At the DFT (r2SCAN) level, La2Hf2Ta2N5 (R-3m) shows an atomic volume of 14.2 Å^3/atom.